atomic Br adsorbed on bare Ru(0001), coverage 0.99 per nm² | vdW-DF2 | shortest interfacial Br-Ru bond, adsorbate Br to substrate Ru: 2.73 Å
TaP [I41md], free-standing wire, 0.41 nm across and running along [110],, 4 atoms per unit cell, composition Ta2P2, T = 300 K, transport along the wire axis | RPBE on rescaled r2SCAN geometries (remark: not checked against measurements) | ballistic conductance for a Fermi level shift of -0.2 eV: 1.29 G₀ | ballistic conductance for a Fermi level shift of -0.1 eV: 1.90 G₀ | ballistic conductance for a Fermi level shift of +0.1 eV: 2.00 G₀ | ballistic conductance for a Fermi level shift of +0.2 eV: 2.00 G₀
LaRhZn [Pnma], r²SCAN geometry, b < a < c setting | HSE06 | ballistic conductance per unit area across the (001) plane: 0.243 ×10¹⁵ S/m² | ballistic conductance per unit area across the (100) plane: 0.275 ×10¹⁵ S/m² | ballistic conductance per unit area across the (010) plane: 0.396 ×10¹⁵ S/m² | ballistic conductance per unit area across the (110) plane: 0.376 ×10¹⁵ S/m² | ballistic conductance per unit area across the (101) plane: 0.275 ×10¹⁵ S/m² | ballistic conductance per unit area across the (011) plane: 0.392 ×10¹⁵ S/m²
diamond-cubic Ge, S on a lattice site (SGe), spin magnetic moments of 0 and 1 μB in charge states +2 and +1, respectively | DD-r2SCAN + one-dimensional multiphonon theory with HSE06 coupling (remark: other routes probably dominate; such values missed their lab check badly, and real capture can be far faster) | direct multiphonon hole capture cross-section at room temperature, charge state +1: 3.2e-22 cm²
interstitial N2 in a-InGaZnO with In:Ga:Zn = 2:2:1, site beside a cavity, molecular N2 when q = 0, no metal–N bond at either end, n-type limit with E_F at the CBM, vs. N2 gas | HSE06 (relaxed in HSE06) (remark: a learned potential made the glass; not checked against measurements; without dispersion; one site in one model) | energy required to form the defect in charge state 0: 1.46 eV
electron-induced loss of a singly charged fluorine cation from gas-phase CuF2 leaving neutral CuF and 2 free electrons | B2GP-PLYP-D3(BJ)//ωB97X-D3(BJ) (remark: not checked against measurements) | thermodynamic energy threshold E_thr at 0 K: 20.66 eV
aqueous cleavage of the Si-O bond of Si(OSiH3)2(CH3)-OSiH3 (a cluster model of a low-k organosilicate) by HF with acetic acid, associative reaction path, 1 M etchant as a preformed complex, 3 added explicit waters | LC-ωPBE-D3(BJ)/SMD//B3LYP-D4 (remark: this method missed its lab check) | G(reactant complex) − G(separated reactants) at 25 °C: 29.4 kJ/mol | Gibbs free energy of the first transition state (Si-F bond formation and 2 H transfers) relative to the separated reactants at 25 °C: 73.9 kJ/mol | G_rel of the 1st intermediate (adduct, T = 25 °C, referenced to separated reactants): 67.0 kJ/mol | G_rel of the 2nd TS (H transfer, 25 °C, reference: reactants at infinite separation): 69.2 kJ/mol | Gibbs free energy of the second intermediate (adduct) relative to the separated reactants at 25 °C: 52.6 kJ/mol | G_rel of the product complex (25 °C, reference: infinitely separated reactants): 24.1 kJ/mol
polar Pca2₁ Hf0.5Zr0.5O2 with cation-site La and anion-site F fractions of 6.25% and 3.12% respectively, stress-free cell, one SQS of composition Hf15Zr15La2O62F2, uniform +P to -P reversal, polar ↔ spacer layers | r2SCAN+rVV10 (remark: this method missed its lab check; another path to the same state is lower; real films switch at far lower fields) | intrinsic coercive field from max. dE/dP along the path, forward switching: 13.7 MV/cm | backward intrinsic coercive field (maximum-slope estimate from the switching path): 8.0 MV/cm
epsilon-NiIn [P6/mmm], crystal structure from r2SCAN | r2SCAN + Boltzmann transport with a constant mean free path (remark: this method missed its lab check; so anisotropic that a polycrystal's value can lie far from the mean) | effective carrier density derived from the magnitude of the averaged Hall coefficient at 295 K: 1.50 ×10²² cm⁻³ | Hall mobility per nanometre of carrier mean free path (T = 295 K): 3.13 cm²/(V s)
the gas-phase reaction Ni(PF3)3 → Ni(PF3)2 + PF3 | ωB97M-V//PBE0-D3(BJ) (remark: this method missed its lab check) | DH_298 (bond dissociation enthalpy): 139.3 kJ/mol | reaction free energy at 298 K and 1 bar: 96 kJ/mol | reaction free energy at 500 K and 1 bar: 63 kJ/mol | reaction free energy at 700 K and 1 bar: 31 kJ/mol
amorphous gallium-zinc oxide (1:2 Ga:Zn), O atom (bonded to 1 Ga and 3 Zn; 2.49 Å from the defect) at interstitial H (charge -1; as a hydroxyl; nearest metals Ga at 2.3 Å, Zn at 2.3 Å, Zn at 2.4 Å, Zn at 2.6 Å and Zn at 2.7 Å) | r²SCAN (remark: not checked against measurements; a learned potential made the glass; metals trap two of the electrons, and in HSE06 such forms are almost never as stable as charge +1; includes a lasting rearrangement of the glass; without the cell's charged background, about 0.2 eV higher per unit of positive charge; with the core hole its sign may differ) | initial-state O 1s core-level binding energy shift relative to the O average in the defect-free film: 0.07 eV | initial-state O 1s core-level binding energy shift relative to the same atom in the defect-free structure: -0.29 eV
gas-phase dissociation MgMe(OH) → MgMe + OH | B2GP-PLYP-D3(BJ)//ωB97X-D3(BJ) (remark: not checked against measurements) | 0 K bond dissociation energy: 4.72 eV
dissociation of [Y(OH)(H2O)7]²⁺ into [Y(OH)2(H2O)5]⁺, H2O and H⁺ in water | DLPNO-CCSD(T)/CBS//B3LYP-D4 plus ωB97M-V/SMD solvation with no outer waters and a literature proton hydration energy (remark: the same calculation in ωB97M-V/SMD missed its lab check; the method's mean absolute error on like measurements is 4.4 log units) | dissociation constant (pKa, 25 °C): 9.5
Ce-substituted Pca2₁ Hf0.5Zr0.5O2, 6.25% of cation sites, (111) film with ε_xx = ε_yy = +2% in the film plane, one Hf15Zr15Ce2O64 SQS supercell, all polar units switched together via the tetragonal phase | HSE06 on r2SCAN+rVV10 geometries (remark: the tetragonal structure is distorted) | calculated E_gap (at the transition state): 4.01 eV
Al on the Zr sublattice paired with a missing O atom at the 180° ferroelectric domain wall on (010) in polar orthorhombic (Pca2₁) ZrO2, wall propagation by O passage through the cation plane, tetragonal mode flipped with zero polar-layer shift (local Pbca stacking), total defect charge +1, sites (0, 0, 0) and (0.25, -0.25, -0.25) of the nonpolar prototype cell, 3-fold O site, areal pair density 1/(54 Å²) | r2SCAN on r2SCAN+rVV10 geometries (remark: not checked against measurements; the defect partly reverses its neighbours; a lower path may be missing; a well on the path isn't counted; uncorrected for its images' field, which can attract the wall) | overall DW propagation barrier across the defect site (easier direction): 1.167 eV | overall DW propagation barrier across the defect site (harder direction): 1.598 eV
reaction Mo((CH3)3CN)2(N(CH3)2)* → Mo((CH3)3CN)(N(CH3)2)* + (CH3)3CN* on Si-terminated hexagonal MoSi2(10-11) | harmonic transition-state theory on RPBE//rev-vdW-DF2 | log10 of the forward rate constant in s⁻¹ at 200 °C: 2.2 | log10 of the forward rate constant in s⁻¹ at 300 °C: 4.0 | log10 of the forward rate constant in s⁻¹ at 400 °C: 5.3 | lg(k_rev/s⁻¹) at 300 °C, site-normalised, unit coverages: 5.9